tetragonal V5SiC2 [I4/mcm, #140], dilute Cu impurity | DFT-r2SCAN | heat of solution of Cu: 0.86 eV | heat of solution of Cu at saturation: 0.86 eV | change of volume by one atom of Cu: 0.3 Å³ | excess of the heat at saturation over that from the element: 0.00 eV
hexagonal ditantalum nitride [P-31m, #162], dilute Cu impurity | DFT-r2SCAN | heat of solution of Cu: 2.14 eV | heat of solution of Cu at saturation: 2.14 eV | change of volume by one atom of Cu: -1.5 Å³ | excess of the heat at saturation over that from the element: 0.00 eV
monoclinic Nb2Mo2C3 [C2/m, #12], dilute Cu impurity | DFT-r2SCAN | heat of solution of Cu: 2.02 eV | heat of solution of Cu at saturation: 2.02 eV | change of volume by one atom of Cu: -1.2 Å³ | excess of the heat at saturation over that from the element: 0.00 eV
monoclinic Ta5NbC6 [C2/m, #12], dilute Cu impurity | DFT-r2SCAN | heat of solution of Cu: 2.48 eV | heat of solution of Cu at saturation: 2.48 eV | change of volume by one atom of Cu: -0.7 Å³ | excess of the heat at saturation over that from the element: 0.00 eV
orthorhombic Nb3C [Pmmn, #59], dilute Cu impurity | DFT-r2SCAN | heat of solution of Cu: 2.07 eV | heat of solution of Cu at saturation: 2.10 eV | change of volume by one atom of Cu: -4.6 Å³ | excess of the heat at saturation over that from the element: 0.03 eV
tetragonal Ti5Si4 [P4_12_12, #92], dilute Cu impurity | DFT-r2SCAN | heat of solution of Cu: 0.80 eV | heat of solution of Cu at saturation: 0.92 eV | change of volume by one atom of Cu: -4.3 Å³ | excess of the heat at saturation over that from the element: 0.12 eV
orthorhombic V4SiC2 [Cmcm, #63], dilute Cu impurity | DFT-r2SCAN | heat of solution of Cu: 0.03 eV | heat of solution of Cu at saturation: 0.03 eV | change of volume by one atom of Cu: 0.3 Å³ | excess of the heat at saturation over that from the element: 0.00 eV
B19 MoIr [Pmma, #51], dilute Cu impurity | DFT-r2SCAN | heat of solution of Cu: 0.51 eV | heat of solution of Cu at saturation: 0.51 eV | change of volume by one atom of Cu: -1.8 Å³ | excess of the heat at saturation over that from the element: 0.00 eV
tetragonal Hf4ZrC5 [I4/m, #87], dilute Cu impurity | DFT-r2SCAN | heat of solution of Cu: 1.98 eV | heat of solution of Cu at saturation: 2.01 eV | change of volume by one atom of Cu: 10.0 Å³ | excess of the heat at saturation over that from the element: 0.03 eV
FeB-type TiSi [Pnma], dilute Cu solute | DFT-r2SCAN | heat of solution of Cu: 0.72 eV | heat of solution of Cu at saturation: 0.84 eV | change of volume by one atom of Cu: 1.2 Å³ | excess of the heat at saturation over that from the element: 0.12 eV
CsCl-type ruthenium monosilicide [Pm-3m, #221], dilute Cu impurity | DFT-r2SCAN | heat of solution of Cu: -0.63 eV | heat of solution of Cu at saturation: -0.63 eV | change of volume by one atom of Cu: -0.9 Å³ | excess of the heat at saturation over that from the element: 0.00 eV
rhombohedral Hf3FeCo8 [R3m, #160], dilute Cu impurity | DFT-r2SCAN | heat of solution of Cu: -0.21 eV | heat of solution of Cu at saturation: -0.12 eV | change of volume by one atom of Cu: -0.3 Å³ | excess of the heat at saturation over that from the element: 0.09 eV
C40 tantalum disilicide [P6_422, #181], dilute Cu impurity | DFT-r2SCAN | heat of solution of Cu: 0.56 eV | heat of solution of Cu at saturation: 0.71 eV | change of volume by one atom of Cu: 1.1 Å³ | binding energy of Cu with a vacancy: -0.32 eV
monoclinic Nb8W2Mo [C2/m, #12], dilute Cu impurity | DFT-r2SCAN | heat of solution of Cu: 0.49 eV | heat of solution of Cu at saturation: 0.52 eV | change of volume by one atom of Cu: -3.0 Å³ | excess of the heat at saturation over that from the element: 0.03 eV
cubic Co3Ir [Pm-3m, #221], dilute Cu impurity | DFT-r2SCAN | heat of solution of Cu: 0.25 eV | heat of solution of Cu at saturation: 0.25 eV | change of volume by one atom of Cu: -3.2 Å³ | excess of the heat at saturation over that from the element: 0.00 eV
orthorhombic Co6GeB2 [Immm, #71], dilute Cu impurity | DFT-r2SCAN | heat of solution of Cu: 0.40 eV | heat of solution of Cu at saturation: 0.40 eV | change of volume by one atom of Cu: -0.3 Å³ | excess of the heat at saturation over that from the element: 0.00 eV